DFT results

| Formula | Space group | expt. | Theory | Result |
|---|---|---|---|---|
| orthorhombic barium titanium sulfide Ba<sub>2</sub>TiS<sub>4</sub> | Pnma, No. 62 | - | r²SCAN | mass per unit volume 3.83 g/cm3; ΔE vs. competing phases -15 meV/atom; atomisation energy per atom 5.06 eV atom⁻¹ |
| triclinic PbBi<sub>22</sub>TcAs<sub>8</sub>Se<sub>24</sub> | P1, No. 1 | - | r²SCAN+rVV10 | mass per unit volume 7.42 g/cm3; ΔE vs. competing phases 90 meV/atom; atomisation energy per atom 3.03 eV atom⁻¹; D(E<sub>F</sub>) 0.00 per eV per atom |
| tetragonal KSrHfTaN<sub>4</sub> | P4/nmm, No. 129 | - | r²SCAN | mass per unit volume 6.70 g/cm3; ΔE vs. competing phases 75 meV/atom; atomisation energy per atom 5.83 eV atom⁻¹ |
| cubic La<sub>3</sub>CTe | Pm-3m, No. 221 | - | r²SCAN+rVV10 | mass per unit volume 6.77 g/cm3; ΔE vs. competing phases 162 meV/atom; atomisation energy per atom 5.29 eV atom⁻¹; D(E<sub>F</sub>) 0.75 per eV per atom |
| cubic LuScCu<sub>4</sub> intermetallic | F-43m, No. 216 | - | r²SCAN | mass per unit volume 8.55 g/cm3; ΔE vs. competing phases 53 meV/atom; atomisation energy per atom 4.19 eV atom⁻¹; D(E<sub>F</sub>) 0.76 per eV per atom |
| orthorhombic copper magnesium oxide CuMg<sub>4</sub>O<sub>5</sub> | Pnnm, No. 58 | - | r²SCAN+U | mass per unit volume 4.27 g/cm3; ΔE vs. competing phases 27 meV/atom |
| cubic mercury gallium oxide HgGa<sub>2</sub>O<sub>4</sub> | Fd-3m, No. 227 | - | r²SCAN | mass per unit volume 8.14 g/cm3; ΔE vs. competing phases 44 meV/atom; atomisation energy per atom 4.03 eV atom⁻¹ |
| Ti9O2N8 | R-3m | - | r²SCAN | mass per unit volume 5.07 g/cm3; ΔE vs. competing phases 33 meV/atom; atomisation energy per atom 6.66 eV atom⁻¹; D(E<sub>F</sub>) 0.40 per eV per atom |
| Na4Bi2S | I4/mmm | - | r²SCAN+rVV10 | mass per unit volume 4.96 g/cm3; ΔE vs. competing phases 44 meV/atom; atomisation energy per atom 2.54 eV atom⁻¹; D(E<sub>F</sub>) 0.17 per eV per atom |
| monoclinic Sn<sub>3</sub>O<sub>2</sub>F<sub>2</sub> | C2/c, No. 15 | - | r²SCAN+rVV10 | mass per unit volume 5.83 g/cm3; ΔE vs. competing phases 37 meV/atom; atomisation energy per atom 4.40 eV atom⁻¹ |
| rhombohedral Sn3CaNaGeAs4 | #166 | - | r²SCAN+rVV10 | mass per unit volume 5.20 g/cm3; ΔE vs. competing phases 38 meV/atom; atomisation energy per atom 3.44 eV atom⁻¹; D(E<sub>F</sub>) 0.18 per eV per atom |
| rhombohedral SrPoO<sub>3</sub> | R-3, No. 148 | - | r²SCAN | mass per unit volume 6.61 g/cm3; ΔE vs. competing phases -21 meV/atom; atomisation energy per atom 4.47 eV atom⁻¹ |
| cubic HfAuIn intermetallic | F-43m, No. 216 | - | r²SCAN | mass per unit volume 12.30 g/cm3; ΔE vs. competing phases -56 meV/atom; atomisation energy per atom 4.59 eV atom⁻¹ |
| Y2HfTa2Ge4 | P21 | - | r²SCAN | mass per unit volume 9.72 g/cm3; ΔE vs. competing phases -2 meV/atom; atomisation energy per atom 5.89 eV atom⁻¹; D(E<sub>F</sub>) 0.50 per eV per atom |
| rhombohedral SnGeSbTe | R-3m, No. 166 | - | r²SCAN+rVV10 | mass per unit volume 6.40 g/cm3; atomisation energy per atom 3.24 eV atom⁻¹; D(E<sub>F</sub>) 0.349 per eV per atom |
| WC-type NbN | P-6m2 | NbN (NaCl type, Fm-3m): cohesive energy 7.49 eV per atom; NbN (phase not stated): density 8470 kg/m³ | r²SCAN | mass per unit volume 8.17 g/cm3; ΔE vs. competing phases 6 meV/atom; atomisation energy per atom 6.94 eV atom⁻¹; D(E<sub>F</sub>) 0.08 per eV per atom |